First-principles data

r2SCAN+rVV10 predicts that Ba5P2OS in No. 36 has a G of 16.2 GPa, an elastic modulus of 42.1 GPa, a Poisson's ratio of 0.30, a crystal density of 4.71 g/cm³, a bulk modulus of elasticity of 34.1 GPa and a universal anisotropy index (5G_V/G_R + K_V/K_R − 6) of 1.9.

r2SCAN+U gives Ba3CoRu2O9 in Cmcm a Ba 5p PDOS per atom integrated over occupied states of 5.9, a mean energy of the filled barium 5p states measured from the valence band edge of -11.32 eV, a Co 3d PDOS per atom integrated over occupied states of 7.1, a mean energy of the filled cobalt 3d states measured from the valence band edge of -3.12 eV, a Ru 4d PDOS per atom integrated over occupied states of 5.7 and a mean energy of the filled ruthenium 4d states measured from the valence band edge of -4.25 eV.